Calculated properties

N vacancy close to the Si3N4/Al0.25Ga0.75N interface for the two polar orientations of Al0.25Ga0.75N, 3.9 Å into the Al0.25Ga0.75N from interface 1, the metal face, (0001), of Al0.25Ga0.75N against Si3N4 by TASK (remark: one site in one model; shallow levels aren't counted) => q(EF = E_VBM), Al0.25Ga0.75N 3 e, stable charge state at the CBM of Al0.25Ga0.75N -1 e